* HfMoCo2Si2 (space group P2_1/m): HSE06 calculated band gap 0.0 eV